DFT results

We ran r2SCAN meta-GGA on Ga2AlPAs2 [I-4m2] ((001) in-plane biaxial strain of +0.8%) and found that its average volume per atom is 22.1 Å3/atom.
We ran r2SCAN+SOC on Zr2HfIn3 [P4/mmm] and found that its average volume per atom is 21.7 Å3/atom.
When MgRuCuSn [F-43m] is calculated with HSE06 hybrid DFT, the average volume per atom is 15.6 Å3/atom.
When Pb2OFBr [Cmme] is calculated with HSEsol, the average volume per atom is 21.2 Å3/atom.
When AlTaPt2 [Pmm2] is calculated with r2SCAN meta-GGA, the average volume per atom is 15.6 Å3/atom.
When Sc2Co5NiB4 [Cmmm] is calculated with r2SCAN meta-GGA, the average volume per atom is 10.1 Å3/atom.
When ordered Al2Si0.5Ge1.5O7 [R-3m] is calculated with DFT (PBEsol), the average volume per atom is 9.1 Å3/atom.
We ran SevenNet-l3i5 (machine-learned potential) on WMo2CoRu [Fmm2] and found that its average volume per atom is 14.6 Å3/atom.